DFT results

OH-terminated amorphous SiO2 (4.1 OH nm⁻²), reaction [C4H9O3P]H* + Ru(EtCp)(dmpd) → [C4H9O3P]Ru(EtCp)* + Hdmpd (Ru(EtCp)(dmpd) = (2,4-dimethylpentadienyl)(ethylcyclopentadienyl)ruthenium) at a full inhibitor layer of butylphosphonic acid (bound by BuPO3H2 + OH* → PC4H10O3* + H2O; 3.4 per nm²), less one molecule per cell,, cell footprint 1.45 nm², gas pressure set to 10 Pa / transition-state theory on rev-vdW-DF2//r2SCAN+rVV10 (remark: not checked against measurements; from a constrained structure, not a true saddle; one patch of a glass that a learned potential made; the slab has a lower form; with estimated vibrations) / Arrhenius activation energy at 250 °C, relative to the adsorbed state: 0.93 eV / log10[k(250 °C)/s⁻¹] for the adsorbed precursor state reacting: 4.4 / log10 of the reverse rate constant in s⁻¹ at 250 °C: 3.2 / log10 of the reaction probability at 250 °C: -7.3